Q: What does PBEsol give for HfNi2Si2 (I4/mmm)?
A: The cell parameter a is 3.718 Å, the lattice parameter c is 9.620 Å, the density ρ is 8.790 g cm⁻³, the mean nearest-neighbour (NN) spacing is 2.369 Å and the minimum interatomic distance is 2.245 Å.